First-principles data

When LiNbCl6 (R-3) is calculated with SevenNet-l3i5 (machine-learned potential), the bulk modulus K is 10 GPa. When NbV₃C₄ (Pm-3m) is calculated with PET-OMat-S (machine-learned potential), the bulk modulus K is 271 GPa. When MoNiSi (F-43m) (constrained to the NbNiSi lattice) is calculated with MACE-MPA-0 (machine-learned potential), the bulk modulus K is 169 GPa. We ran PBEsol on In₆PAs₅ (P3m1) and found that its bulk modulus K is 57 GPa. When Li₃As (P6₃/mmc) (constrained to the Li₃P lattice) is calculated with PET-OMat-S (machine-learned potential), the bulk modulus K is 50 GPa. We ran MACE-MPA-0 (machine-learned potential) on Sc₂ZrO₅ (Cmc2₁) and found that its bulk modulus K is 152 GPa. When TaC (Fm-3m) is measured, the bulk modulus is 330 GPa. We ran PBE on TaC (P-62m) and found that its bulk modulus K is 264 GPa. We ran MACE-MPA-0 (machine-learned potential) on LaPt₂Zn (P6₃/mmc) and found that its bulk modulus K is 125 GPa. We ran PET-OMat-S (machine-learned potential) on MnCdPI (P3m1) and found that its bulk modulus K is 39 GPa. When Pb₂NbRuO₆ (P4/mmm) is calculated with SevenNet-l3i5 (machine-learned potential), the bulk modulus K is 162 GPa. When HfZr3W2N6 (P-3m1) is calculated with MACE-MPA-0 (machine-learned potential), the bulk modulus K is 258 GPa. When Au₂PdIn (Pmmm) is calculated with PET-OMat-S (machine-learned potential), the bulk modulus K is 123 GPa. When Nb (Im-3m) is measured, the bulk modulus is 171 GPa (isothermal, K' fixed at ultrasonic value, high-pressure X-ray diffraction). When body-centered cubic Nb is calculated with PBE, the bulk modulus K is 168 GPa. We ran PBE+D3(BJ) on Sn₃TiS₄Se₄ (P3m1) and found that its bulk modulus K is 36 GPa. We ran SevenNet-l3i5+D3(BJ) (machine-learned potential) on Pb2SiGeO8 (Pm) and found that its bulk modulus K is 139 GPa. When ordered Mg₀.₅Cd₀.₅In₂Se₄ (F-43m) is calculated with PET-OMAD-S (machine-learned potential), the bulk modulus K is 56 GPa. When Na6CdI8 (Fm-3m) is calculated with r2SCAN+D3(BJ), the bulk modulus K is 16 GPa. We ran SevenNet-l3i5 (machine-learned potential) on LaSi2TaO8 (I-4m2) and found that its bulk modulus K is 172 GPa. We ran PBE on NbRu2Al (Fm-3m) and found that its bulk modulus K is 232 GPa. When TaNb₂C₃ (Cm) is calculated with SevenNet-0 (machine-learned potential), the bulk modulus K is 305 GPa. Experimentally, GaSb (F-43m) has a bulk modulus of 57.92 GPa. We ran PBEsol on cubic GaSb and found that its bulk modulus K is 51 GPa. We ran PET-MAD-S 1.6 (machine-learned potential) on BeGeCTe (I2₁2₁2₁) and found that its bulk modulus K is 95 GPa. When Ge₁₁Si (P3m1) is calculated with MACE-MPA-0 (machine-learned potential), the bulk modulus K is 75 GPa. We ran PET-OMat-S (machine-learned potential) on Mn₂Fe₂PtNi₅ (P4mm) and found that its bulk modulus K is 162 GPa.